First-principles data

| formula | system | functional | remark | result |
|---|---|---|---|---|
| pristine Si(001)(2×1) | band of the Si-H stretch of SiH bonded to three Si (one mode per cell) at the reacting site after the step SiH4(g) → SiH3* + H* (at neighbouring atoms of two dimers in one row (bare Si and bare Ge)), 2.4 nm² cell | GGA-PBEsol | the product may have lower forms | average length of the stretching bonds 1.509 angstrom |
| rutile TiO₂ with 2 Al_Ti and 1 V_O per 16-f.u. cell | lowest arrangement found, (001) film at -2% biaxial strain, space group Fmm2, the ideal rutile cell's axes a ≤ b | r2SCAN+rVV10 | this method missed its lab check; the rutile cell can't hold a distortion that may lower it; functionals disagree on whether it's polar; the cell is polar, so this may be a frozen ferroelectric's response; r2SCAN+rVV10 missed a lab check of how strain shifts anatase's soft mode; undoped rutile TiO2 comes out much too soft | a-axis soft-mode frequency 92 cm⁻¹; soft-mode wavenumber along b 92 cm⁻¹; wavenumber of the soft transverse optical phonon polarised along c 56 cm⁻¹; a-axis soft-mode contribution normalized to the a-axis ionic dielectric constant 0.28; soft-mode fraction of the ionic dielectric constant along b 0.28; relative weight of the soft mode in the phonon part of the permittivity (E ∥ c) 0.56 |